DFT results

LuAuAl [P-62m] by DFT (r2SCAN) → quadrupole coupling size (Al) 2.63 MHz, highest NQR line (Al) 0.784 MHz
Sc2MgAu4Zn [R-3m] by DFT (r2SCAN) → plasma frequency 5.97 eV, rms Fermi velocity 7.23 ×10⁵ m/s, resistivity times mean free path 10.6 ×10⁻¹⁶ Ω m², lowest plasma frequency 5.96 eV, highest plasma frequency 6.00 eV, resistivity times mean free path along best axis 10.5 ×10⁻¹⁶ Ω m²
Sr2ZnGa7 [P-4m2] by DFT (r2SCAN) (remark: metallic, and in good metals electrons carry most of the heat) → bulk over shear modulus 2.12, longitudinal sound speed 4.03 km/s, transverse sound speed 2.17 km/s, mean sound speed 2.42 km/s, Debye temperature 263 K, minimum lattice thermal conductivity 0.62 W/(m K)
Hg2PdF4 [Immm] by r2SCAN+rVV10 → volume 17.2 Å³ per atom
K3NbF8 [P63mc] by DFT (r2SCAN) → electrons per atom (filled shells, K 3p) 6.0, band centre from the valence band top (filled shells, K 3p) -10.70 eV, electrons per atom (filled shells, Nb 4d) 2.1, band centre from the valence band top (filled shells, Nb 4d) -5.42 eV, electrons per atom (filled shells, F 2p) 5.6, band centre from the valence band top (filled shells, F 2p) -3.33 eV
Tl2CuCoF6 [I4/mmm] by r2SCAN+U → sizes of spin moments (with spin-orbit coupling, Cu) 0.75 μB, sizes of spin moments (with spin-orbit coupling, Co) 2.61 μB, net spin moment (with spin-orbit coupling) 2.00 μB per formula unit
15R-SiC by DFT (r2SCAN) → elastic constant (C11) 525 GPa, elastic constant (C12) 109 GPa, elastic constant (C13) 51.4 GPa, elastic constant (C33) 575 GPa, elastic constant (C44) 174 GPa, elastic constant (C14) 11.0 GPa
CsRb3K2F6 [C2/m] by r2SCAN with spin–orbit coupling → valence spin splitting 0.00 meV, valence spin splitting coefficient α 0.00 eV Å, conduction spin splitting 0.00 meV, conduction spin splitting coefficient α 0.00 eV Å
Sr3ScAl2O8 [C2/c] by DFT (r2SCAN) → electron mass (at 8° from c) 2.2 m_e, electron mass (along b) 4.7 m_e, electron mass (at 8° from the normal to the bc plane) 10 m_e
YCrSnO6 [Cc] by r2SCAN+U → Curie temperature 65 K, mean field temperature 84 K, Curie Weiss temperature 84 K, magnon bandwidth 63 meV, spin wave stiffness 202 meV Å², exchange stiffness 0.73 pJ/m
Sc4CoZn [C2/c] by DFT (r2SCAN) → largest spin moment within a sphere 0.18 μB
MgBi3 [Imm2] by r2SCAN+rVV10 → mean Bader basin volume (Mg) 8.2 Å³, mean Bader basin volume (Bi) 37.3 Å³
Sr6Pd2Au [P-31m] by DFT (r2SCAN) → mean Bader charge (Sr) 1.11 e, mean Bader charge (Pd) -2.10 e, mean Bader charge (Au) -2.47 e
Y2Ag2Ga3 [Cmcm] by DFT (r2SCAN) → electrons per atom (filled shells, Ga 4p) 2.5, band centre from the Fermi level (filled shells, Ga 4p) -2.40 eV
YCo2B6 [Immm] by DFT (r2SCAN) → mean Bader charge (Y) 1.79 e, mean Bader charge (Co) 0.25 e, mean Bader charge (B) -0.38 e
K3Ce2PuTe6 [C2/m] by r2SCAN+rVV10 → electron density of states mass 15 m_e, effective density of conduction states at 300 K 1.4e+21 per cm³, distance to the next conduction band of its spin 0.00 eV, distance to the conduction bottom of the other spin 0.87 eV, hole density of states mass 17 m_e, effective density of valence states at 300 K 1.8e+21 per cm³